Computed values

crystal	space group	case	functional	remark	highest Γ-point phonon frequency [1/cm]
RbKGeF6	P312	-	GGA-PBEsol	without LO-TO splitting	573
CaLaSe2	P4/mmm	-	PBEsol+SOC	without LO-TO splitting	195
Cr4AgZnTe8	F-43m	-	PET-OMat-S (machine-learned potential)	without LO-TO splitting	241
TiNbPt14	P-1	-	GGA-PBEsol	without LO-TO splitting	227
GeC (germanium carbide)	P63/mmc	under uniaxial strain of -3.6% in the [0001] direction	r²SCAN+rVV10	without LO-TO splitting	869
MnRuZn4	Immm	-	MACE-MPA-0 (machine-learned potential)	not the ground state; without LO-TO splitting	230
C8H6O4	P-1	at 2 GPa	HSE06+D3(BJ)	without LO-TO splitting	3298
BaLaBS4	C2/m	-	PET-MAD-S 1.6+D3(BJ) (machine-learned potential)	without LO-TO splitting	860